First-principles data

When the (1 0 0) surface of PbFCl-type BaFI (11.5 Å thin film) is calculated with DFT-PBEsol, the calculated band gap is 3.7 eV. We ran DFT-PBEsol on Sn4Ge6S2Te7Se (space group Pm) and found that its 50th-percentile optical transition energy is 1.477 eV and its formation energy referenced to the R3m phases of Sn2Ge3SSe4 and Sn2Ge3STe4 is 6.570 meV per atom. When the (11-20) surface of TaAlN2 (tantalum aluminum nitride) (space group P3m1) (4.7 Å thin film) is calculated with DFT-r2SCAN, the EA is 3.2 eV. We ran DFT-r2SCAN on Ti2TaNbC2 (titanium tantalum niobium carbide) (space group P3m1) and found that its average DOS within approximately ±0.4 eV of the Fermi level is 0.664 states/eV per atom. We ran DFT-r2SCAN on a substitutional sodium impurity at the manganese site in hexagonal Mn3Ga (1 in every 18 substituted) (remark: not the ground state) and found that its ΔE_sub is 1.4 eV. We ran GAM on the (1 0 1) surface of TiRu5Si4 (titanium ruthenium silicide) (space group P4/mmm) (11.5 Å thin film) (remark: doubtful: it includes the strain energy of another functional's geometry) and found that its E_surf is 3.4 J m⁻². We ran revTPSS on Ru2Si (ruthenium silicide) (space group Pnma) and found that its average DOS within approximately ±0.4 eV of the Fermi level is 0.785 states/eV per atom. When In6AlGa3P2As8 (space group C2) is calculated with DFT-PBEsol, the E_f is -0.2 eV per atom. When WMo2VSe8 (tungsten molybdenum vanadium selenide) (space group P3m1) is calculated with DFT-HSE06, the largest local magnetic moment (spin contribution) is 1.248 μ_B. We ran DFT-PBEsol on a neutral missing tin atom (site 2 of 3) in ordered Sn0.1875Ge0.8125 (space group Cm) (supercell of 32 atoms, under tin-rich conditions) and found that its E_f is 1.5 eV. We ran HISS on the (1 0 1) surface of intermetallic Ta5Mn4Fe (space group P4/mmm) (8.9 Å thin film) and found that its magnetization M is 0.7 Bohr magnetons per atom. When MgZnHf2N4 (space group C2) is calculated with vdW-DF3-opt2 (remark: doubtful: it includes the strain energy of another functional's geometry), the formation energy referenced to the I-42d phases of ZnHfN2 and MgHfN2 is 1.083 meV per atom. We ran DFT-PBEsol on the neutral hydrogen interstitial in Cd5HgSSe5 (space group R3) (periodic cell with 24 atoms) (remark: doubtful: the moment doesn't fit the electron count, so bands are partly filled on this k-mesh) and found that its net spin magnetic moment per cell is 0.555 μ_B and its largest local magnetic moment (spin contribution) is 0.104 μ_B. When HgZnSTe (space group I2_12_12_1) is calculated with DFT-HSE06, the lattice parameter a is 5.962 Å, the lattice constant b is 6.018 Å and the cell parameter along the c axis is 12.08 Å. We ran MS0 on a (001)-oriented slab of intermetallic Sr3Rh4Zn2 (roughly 8 angstroms thick, using the ordered phase's crystallographic axes, outermost rhodium atoms replaced by palladium) (remark: doubtful) and found that its average DOS within approximately ±0.2 eV of the Fermi level is 0.683 states/eV per atom. When intermetallic Sc4Ti2Zn7 (space group R3m) is calculated with MACE-MPA-0 (machine-learned potential), the bulk modulus B is 78 GPa. We ran DFT-PBEsol on Hf2CSb (space group P6_3/mmc) and found that its bulk modulus B is 154 GPa. We ran DFT-r2SCAN on WCrB2 (tungsten chromium boride) (space group I4_1md) and found that its calculated band gap is 0.0 eV. When Ge substituting for Ti in Ti3Al (space group P63/mmc) (1 in 18) is calculated with MS-B86bl (remark: doubtful: it includes the strain energy of another functional's geometry), the ΔE_sub is -0.6 eV. When the (11-20) surface of CaNbB4 (calcium niobium boride) (space group P6/mmm) (4.6 Å thin film) is calculated with DFT-PBEsol, the E_surf is 2.8 J m⁻². When ordered Sr0.2Ca0.8S (space group C2/m) is calculated with DFT-PBEsol, the bulk modulus B is 59 GPa. We ran DFT-HSE06 on the (1 1 0) surface of intermetallic Co4Pt5Zn (space group P4/mmm) (7.6 Å thin film) (remark: doubtful: the cells may be in different spin or electronic states, so their differences needn't come from the stated change) and found that its average DOS within approximately ±0.2 eV of the Fermi level is 0.336 states/eV per atom, its spin polarization near EF is -28.86 % and its largest local magnetic moment (spin contribution) is 2.567 μ_B. When the (1 0 0) surface of SrNiSiN (space group P4/nmm) (5.6 Å thin film) is calculated with v2-sregTM, the average DOS within approximately ±0.2 eV of the Fermi level is 0.410 states/eV per atom. We ran HSEsol on an atomically thin sheet of HfS2 (hafnium sulfide) (space group R-3m) (layer count 3) and found that its CBM effective mass is 0.41 m_e.